DFT-LDA run on Mg3Zn8Sn [P3m1] finished: electronic density of states near the Fermi level (within about 0.4 eV) = 0.282 states/eV per atom
GGA-PBEsol run on TiV3C2Ge2 [P3m1], neutral Ge-on-V antisite (site 2 of 3), 32-atom cell finished: electronic density of states near the Fermi level (within about 0.4 eV) = 0.602 states/eV per atom
GGA-PBEsol run on NiAu5Cu6 [Cmmm], neutral Au vacancy (site 3 of 3), 36-atom cell finished: electronic density of states near the Fermi level (within about 0.4 eV) = 0.366 states/eV per atom
r2SCAN meta-GGA run on CuO [P42/mmc, No. 131], Pd at the Cu position, 5% Pd finished: electronic density of states near the Fermi level (within about 0.4 eV) = 0.556 states/eV per atom